When a surface Ga atom (bonded to 3 N, and to F of the adsorbate; 0.1 Å above the adsorbate-free surface's top heavy atom; one of 2 alike) beside reacted SF6 (split into F3S (on N), F (on N) and 2 × F (on Ga)) on pristine GaN (10-10) facet (surface coverage 1.01 nm⁻²) is calculated with PBEsol ΔSCF on r2SCAN+rVV10 geometries (remark: its lab check passed, but had no case like this; other products may be lower), the core-level Ga 2p3/2 binding-energy shift (relative to the substrate's own line) is 0.39 eV.
We ran DD-PBE0 on HSE06 geometries on the (Li_Al–O_N) defect complex in w-AlN (0 charge state, S = 1/2, symmetry close to Cs) and found that its net spin on all the Al atoms is 0.00 electrons, its net spin on all the Li atoms is 0.02 electrons, its net spin on all the N atoms is 0.97 electrons and its net spin on all the O atoms is 0.00 electrons.
When Al on Si's site next to a vacancy of O in ZrSiO4 (I41/amd) (charge +2, spin 1/2, about C1 symmetry, nucleus: Zr with 8 O at 2.10 to 2.28 Å, 2.24 Å from the atom with the most spin) is calculated with PBEsol on HSE06 geometries (remark: the isotropic part lacks core polarization), the axial ⁹¹Zr hyperfine coupling b (A∥ = a + 2b) is 0.27 MHz.
We ran PBEsol at r2SCAN's lattice on the (C_Al–V_Al) defect complex in alpha-Al2O3 (charge +2, C1 but nearly C3 symmetry, local vibrational mode: the 3rd highest of 3, mostly of atoms other than the defect's C) (remark: its lab check passed, but had no case like this; the ground state's spin is unsure) and found that its harmonic wavenumber is 1082 cm-1.
We ran rev-vdW-DF2//r2SCAN+rVV10 on the etch step O3(g) → O (on 1 S) + O2 (near the surface, with no covalent bond to it) (O3 breaking its O-O bond) on monolayer WS2 (1.39 nm² cell) (remark: not checked against measurements; a spin crossing wasn't calculated; its electronic state is in doubt) and found that its reverse barrier is 2.20 eV.
We ran r2SCAN on 4H-SiC (P63mc) doped with thallium to 1.3×10²¹ cm⁻³ (2.78% of the carbon sites) (r2SCAN cell dimensions of the dopant-free crystal, periodic neutral dopants, h site 4-fold coordinated by Si, local point group 3m, spin-orbit effects excluded) (remark: not checked against measurements; another form is close in energy, and other methods may prefer it) and found that its theoretical mean energy of the third-lowest minority-spin impurity band in the gap (above the valence band edge) is 2.10 eV, its theoretical bottom of the third-lowest minority-spin impurity band in the gap (above the valence band edge) is 1.69 eV, its theoretical top of the third-lowest minority-spin impurity band in the gap (above the valence band edge) is 2.40 eV, its filling of the third-lowest minority-spin impurity band in the gap is 39 %, its share on Tl of the third-lowest minority-spin impurity band in the gap is 30 % and its share on Tl's neighbors of the third-lowest minority-spin impurity band in the gap is 25 %.
When PF3 adsorbed on Si-terminated IrSi(011) (axes b < a < c) precovered with 16.5 Si per nm² (slab area 1.57 × 10⁻¹⁴ cm² per cell) is calculated with RPBE//rev-vdW-DF2 (remark: the same calculation in rev-vdW-DF2 missed its lab check on clean surfaces; it binds differently on the clean surface), the change in adsorption energy from the clean surface (positive if weaker) is 0.88 eV.
We ran RPBE on rescaled rev-vdW-DF2 geometries on B out-diffusion at the Al-terminated γ-TiAl(110) surface (indices of the four-atom cell, 1.5 B atoms/nm², from its most stable site 2.15 to 5 Å deep to that up to 2.15 Å deep) (remark: not checked against measurements; a whole plane shifted sideways, so it may depend on the slab's size) and found that its overall barrier (without zero-point energy) is 1.97 eV.
When the band of the O-H stretch of weakly hydrogen-bonded OH bonded to Si (one mode per cell) at the reacting site before the step O-SiMe3* + MgCp2 → O-Mg(C5H5)* + Si(C5H5)Me3 (earlier: SiMe3(NMe2) binds at O-H and loses NMe2 as HNMe2) on (101)-oriented alpha-cristobalite SiO2 with 4.9 Q3 Si-OH surface sites per nm² (computational cell 1.6 nm² in area) is calculated with PBEsol, the mean length of the stretching bonds is 0.978 Å.
We ran r2SCAN+rVV10 on rescaled r2SCAN geometries on O bound to the N vacancy in NbN (P-6m2) (O coordination: 6 Nb + 2 N, incl. E_f of the N vacancy, μ_O from O2(g), μ_N from elemental N) (remark: not checked against measurements) and found that its solution energy (without zero-point energy) is -1.36 eV and its solution energy (with zero-point energy from r2SCAN) is -1.32 eV.
When the (Ge_Zr–Nb_Zr) defect complex in monoclinic ZrO2 (P21/c) (charge 0, spin 1/2, about C1 symmetry, nucleus: O with 1 Ge at 1.84 Å and 2 Zr at 2.12 to 2.16 Å, 1.84 Å from the atom with the most spin) is calculated with HSE06 (remark: this charge is never the stable one), the net p spin on the atom (in its PAW sphere) is 0.065 electrons.
When an In atom (bonded to 1 H at 1.92 Å and 5 O at 2.06 to 2.40 Å; bonded to the added H; 6.3 Å into the amorphous InGaZnO4 from the interface) at an O vacancy with added 2 H (charge +2; 6.8 Å into the amorphous InGaZnO4 from the interface) in a stack of amorphous Al2O3 on amorphous InGaZnO4 is calculated with HSE06 ΔSCF (remark: atoms' shifts narrowly missed their lab check; one small model of the interface; includes a wider rearrangement of the stack; atoms move off their sites), the core-level In 3d binding-energy shift (relative to the mean line inside the amorphous InGaZnO4 without the defect) is 0.90 eV.